[TASK] C_O + H near the interface of amorphous HfO2 on amorphous InGa3Zn2O8, 0.1 angstroms inside the HfO2 (amorphous) from interface 1 (remark: one site in one model; one charge is only metastable; the glass itself may hold the carrier; includes a wider rearrangement of the stack; its depth differs with its charge; the same calculation in HSE06 missed its lab check): +1/0 CTL referenced to the VBM of amorphous InGa3Zn2O8 = 3.47 eV, +1/-1 CTL referenced to the VBM of amorphous InGa3Zn2O8 = 2.81 eV
[TASK] O_i point defect near the interface of a-Al2O3 on a-InGa3Zn2O8, 0.8 Å past interface 1 into the amorphous InGa3Zn2O8, for q = +1 bound to 1 O + 1 Zn, for q = -2 bound to 1 Al + 1 Ga + 1 Zn (remark: one site in one model; the glass itself may hold the carrier; the same calculation in HSE06 missed its lab check): +1/0 CTL referenced to the VBM of amorphous InGa3Zn2O8 = 0.71 eV